We ran PBEsol on Cs2AuAsCl6 (space group P4/mmm) (using the Cs2AuSbCl6 cell parameters) and found that its avg. NN distance rNN is 2.780 Å and its ⟨d⟩ from the As site to its 6 NNs is 2.562 Å.
When InGaSb2 (space group P3m1) ([11-20], [1-100] shear strain component = +4.5%) is calculated with PBEsol, the avg. NN distance rNN is 2.691 Å, the smallest first-neighbour distance of indium is 2.771 Å and the d_max from In to its first coordination shell is 2.823 Å.
When InGaAs2 (space group Pmn2_1) (using the InGaP2 cell parameters) is calculated with r²SCAN, the avg. NN distance rNN is 2.410 Å and the ⟨d⟩ from the As site to its 4 NNs is 2.462 Å.
When a 2D form of Sc2In2SeS3Te2 is calculated with PBEsol, the avg. NN distance rNN is 2.620 Å, the separation of the outermost nuclei along the surface normal is 6.646 Å, the lattice parameter a is 7.834 Å and the lattice parameter b is 13.57 Å.
We ran PBEsol on Ag3AsSe3 (space group R3c) (+1.5% biaxial strain in the (0001) plane, other dimensions held) and found that its avg. NN distance rNN is 2.501 Å, its smallest first-neighbour distance of selenium is 2.458 Å and its d_max from Se to its first coordination shell is 2.741 Å.
We ran PBEsol on TiTe2 (space group Fd-3m) (using the SnTe2 cell parameters) and found that its avg. NN distance rNN is 2.801 Å and its ⟨d⟩ from the Ti site to its 6 NNs is 2.801 Å.
We ran LDA on Rb2Cr2O7 (space group C2/c) (+3% [010] uniaxial strain, lateral dimensions fixed) and found that its avg. NN distance rNN is 1.838 Å, its smallest first-neighbour distance of rubidium is 2.787 Å and its d_max from Rb to its first coordination shell is 3.066 Å.
We ran PBEsol on a 2D form of Sn2GeSe6 (+3% equibiaxial in-plane strain) and found that its avg. NN distance rNN is 2.632 Å, its separation of the outermost nuclei along the surface normal is 3.046 Å, its smallest first-neighbour distance of tin is 2.737 Å and its d_max from Sn to its first coordination shell is 2.737 Å.
When Ca2H3PO6 (space group P-62m) (+3.6% [0001] uniaxial strain, lateral dimensions fixed) is calculated with r²SCAN, the avg. NN distance rNN is 1.402 Å, the smallest first-neighbour distance of phosphorus is 1.476 Å and the d_max from P to its first coordination shell is 1.476 Å.
We ran PBEsol on Rb3LiGe4 (space group Pnma) (using the K3LiGe4 cell parameters) and found that its avg. NN distance rNN is 2.882 Å and its average first-shell bond length around the Rb site is 3.787 Å.
We ran PBEsol on Fe (space group Fm-3m) and found that its avg. NN distance rNN is 2.410 Å, its lattice parameter a is 3.408 Å and its ⟨d⟩ from the Fe site to its 12 NNs is 2.410 Å. In experiments on it, a = 3.59 Å (fcc, metastable fcc phase).
When MnFePtNi5 (space group P4/mmm) ((100) plane strained biaxially by -3%, remaining dimensions unchanged) is calculated with PBEsol, the avg. NN distance rNN is 2.429 Å, the smallest first-neighbour distance of manganese is 2.414 Å and the d_max from Mn to its first coordination shell is 2.498 Å.